PBE0-D3(BJ) gives the gas-phase reaction Al(dmap)I2 → Al(CH3)I2 + CH3N(CH3)CH2CHO (dmap: 1-dimethylamino-2-propoxide) (remark: not checked against measurements) a reaction enthalpy at 298 K of 297.3 kJ mol⁻¹ and an entropy of reaction at 298 K and 1 bar of 235 J/(mol K).
ωB97M(2)//PBE0-D3(BJ) gives the gas-phase reaction BiH2(NHtBu) → BiH2(NH2) + Me2C=CH2 (remark: not checked against measurements) a reaction enthalpy at 298 K of 68.4 kJ mol⁻¹.
PW6B95-D3(BJ)//ωB97X-D3(BJ) gives the gas-phase silylation Cu(hfac)(vtms) + SiH4 → Cu(SiH3)(vtms) + Hhfac (Hhfac: hexafluoroacetylacetone (enol), hfac: hexafluoroacetylacetonate, vtms: vinyltrimethylsilane, SiC5H12) (remark: not checked against measurements) an enthalpy of reaction at 298 K of 140.6 kJ mol⁻¹.
PW6B95-D3(BJ)//ωB97X-D3(BJ) gives the gas-phase reaction SiCl3(CH2CH2CH3) + SiH3OH → SiCl2(OSiH3)(CH2CH2CH3) + HCl (second reactant: a molecular model of a lone silanol, in its smallest model; surface modeled: silica) (remark: not checked against measurements) an enthalpy of reaction at 298 K of -33.9 kJ mol⁻¹.
PW6B95-D3(BJ)//ωB97X-D3(BJ) predicts that the gas-phase ligand exchange Rh(CH2CHCH2)3 + SiH(CH3)3 → RhH(CH2CHCH2)2 + Si(CH2CHCH2)(CH3)3 (remark: not checked against measurements) has an enthalpy of reaction at 298 K of 19.4 kJ mol⁻¹.
ωB97M-V//PBE0-D3(BJ) gives the gas-phase reaction CH3NH2 → CH2NH2 + H (remark: not checked against measurements) a reaction enthalpy at 298 K of 383.6 kJ mol⁻¹.
r²SCAN-D4//ωB97X-D3(BJ) gives the ligand redistribution Rh(CH2CHCH2)(CO)2(g) + BH3(g) → RhH(CO)2(g) + BH2CH2CHCH2(g) (remark: not checked against measurements) an enthalpy of reaction at 298 K of 101.4 kJ mol⁻¹.
PBE0-D3(BJ)//ωB97X-D3(BJ) gives the gas-phase reaction Hf(CH3)2Cp2 + B(OH)(OSiH3)2 → Hf(OB(OSiH3)2)(CH3)Cp2 + CH4 (second reactant: a molecular model of boron's hydroxyl; surface modeled: silica) (remark: not checked against measurements) an enthalpy of reaction at 298 K of -179.9 kJ mol⁻¹.
r²SCAN+rVV10//PBE0-D3(BJ) gives the gas-phase reaction Al(N(CH3)2)2(iPr-amd) → Al(CH3CH(CH3)NC(CH3)NCHCH3)(N(CH3)2)2 + CH3 (iPr-amd: N,N'-diisopropylacetamidinate) (remark: not checked against measurements) a reaction enthalpy at 298 K of 284.0 kJ mol⁻¹.
PBE0-D3(BJ) predicts that the gas-phase reaction AlH2(Me-amd) → AlH2(CH3NC(CH3)NCH2) + H (Me-amd: N,N'-dimethylacetamidinate) (remark: not checked against measurements) has a reaction enthalpy at 298 K of 349.8 kJ mol⁻¹ and an entropy of reaction at 298 K and 1 bar of 105 J/(mol K).
ωB97M(2)//PBE0-D3(BJ) predicts that the gas-phase reaction NbBr5 + H2O → NbBr4(OH) + HBr (remark: not checked against measurements) has a reaction enthalpy at 298 K of 8.0 kJ mol⁻¹.
PW6B95-D3(BJ)//ωB97X-D3(BJ) predicts that the ligand redistribution Ta(CH3)3Cl2(g) + AlH3(g) → TaH(CH3)2Cl2(g) + AlH2(CH3)(g) (remark: not checked against measurements) has an enthalpy of reaction at 298 K of -7.6 kJ mol⁻¹.
ωB97M(2)//PBE0-D3(BJ) predicts that the gas-phase reaction Bi(OiPr)3 → BiH(OiPr)2 + Me2CO (remark: not checked against measurements) has a reaction enthalpy at 298 K of 100.2 kJ mol⁻¹.
RPBE//PBE0-D3(BJ) predicts that the gas-phase reaction CH3NCHC(CH2)OH → CH2C(OH)CHN + CH3 has a reaction enthalpy at 298 K of 301.4 kJ mol⁻¹.
r²SCAN-D4//PBE0-D3(BJ) predicts that the gas-phase reaction Bi(OEt)3 → Bi(OH)(OEt)2 + C2H4 (remark: not checked against measurements) has a reaction enthalpy at 298 K of 59.2 kJ mol⁻¹.
PBE0-D3(BJ) predicts that the gas-phase reaction RuCl3 → RuCl2 + Cl (remark: not checked against measurements; spin-orbit coupling is treated only roughly) has a reaction enthalpy at 298 K of 242.4 kJ mol⁻¹ and an entropy of reaction at 298 K and 1 bar of 103 J/(mol K).
PBE0-D3(BJ) gives the gas-phase reaction SeH(NiPr2) → SeH(NHiPr) + propene (remark: not checked against measurements) a reaction enthalpy at 298 K of 76.1 kJ mol⁻¹ and an entropy of reaction at 298 K and 1 bar of 190 J/(mol K).
ωB97M(2)//PBE0-D3(BJ) predicts that the gas-phase reaction Sn(NEtMe)4 → SnH(NEtMe)3 + MeN=CHMe (remark: not checked against measurements) has a reaction enthalpy at 298 K of 81.1 kJ mol⁻¹.
PBE0-D3(BJ) predicts that the gas-phase reaction AlH2Cl → AlHCl + H (remark: not checked against measurements) has a reaction enthalpy at 298 K of 330.2 kJ mol⁻¹ and an entropy of reaction at 298 K and 1 bar of 120 J/(mol K).
CCSD(T)//PBE0-D3(BJ) gives the gas-phase reaction AlBr3 + NH3 → AlBr2(NH2) + HBr (remark: not checked against measurements) a reaction enthalpy at 298 K of 50.0 kJ mol⁻¹.
PBE0-D3(BJ) gives the gas-phase reaction PtO2 → PtO + O (remark: not checked against measurements) a reaction enthalpy at 298 K of 428.9 kJ mol⁻¹ and an entropy of reaction at 298 K and 1 bar of 138 J/(mol K).
CCSD(T)//PBE0-D3(BJ) predicts that the gas-phase reaction Hf(NMe2)3(O2CH) → HfH(NMe2)3 + CO2 (remark: not checked against measurements) has a reaction enthalpy at 298 K of 185.5 kJ mol⁻¹.
r²SCAN+rVV10//PBE0-D3(BJ) gives the gas-phase reaction SiCl2I2 → SiCl2 + I2 (remark: not checked against measurements) a reaction enthalpy at 298 K of 297.0 kJ mol⁻¹.
PBE0-D3(BJ)//ωB97X-D3(BJ) gives the insertion reaction NbI5 + SiF2 → Nb(SiF2I)I4 in the gas phase (remark: the same calculation in ωB97M-V missed its lab check on transition metals' reaction enthalpies) an enthalpy of reaction at 298 K of -150.5 kJ mol⁻¹.